Simulation summary

Calculations on the band of the O-H stretch of OH bonded to Si (one mode per cell) at the reacting site after the step O-HfCl3* + HCOOH → O-HfCl2(O2CH)* + HCl (earlier: HfCl4 binds at O-H and loses Cl as HCl) on α-cristobalite SiO2(101) slab bearing 4.9 single silanols (≡Si-OH) per square nanometer of surface (lateral cell size 1.6 nm²) with GGA-PBEsol (remark: another conformer than in r2SCAN+rVV10; the product may have lower forms) yield a mean length of the stretching bonds of 0.976 Å.
Calculations on the band of the O-H stretch of hydrogen-bonded OH bonded to two Hf (the highest in wavenumber of 3 such; one mode per cell) at the reacting site before the step O-H* + (O)2HfCl2* → (O)3HfCl* + HCl (earlier: HfCl4 binds at O-H and loses Cl as HCl, then the grafted group loses Cl as HCl to another O-H; one surface proton had also moved) on hydroxylated monoclinic HfO2(001), with 7.6 bridging OH per nm² (1.1 nm² cell) with rev-vdW-DF2 yield a mean length of the stretching bonds of 0.999 Å.
With r2SCAN+rVV10, we obtain for the band of the symmetric B-H stretch of BH2 bonded to B and N (2 modes per cell) at the reacting site after the step N-H* + B2H6 → N-B2H5* + H2 on β-Si3N4(0001) with 6.0 NH2 and 6.0 NH per nm² (1.5 nm² cell) (remark: the product may have lower forms) a mean length of the stretching bonds of 1.199 Å and a Cartesian force constant between the bond's two atoms (along the bond) of 20.4 eV/Å².
With r2SCAN+rVV10, we obtain for the band of the Mo-Cl stretch of Cl bonded to Mo and Ru (one mode per cell) at the reacting site after the step MoO2Cl2 → MoO2Cl* + Cl* on Ru(0001), with a quarter layer of O in hcp hollows (2×2) (1.0 nm² cell) (remark: the product may have lower forms) a mean length of the stretching bonds of 2.382 Å and a Cartesian force constant between the bond's two atoms (along the bond) of 7.8 eV/Å².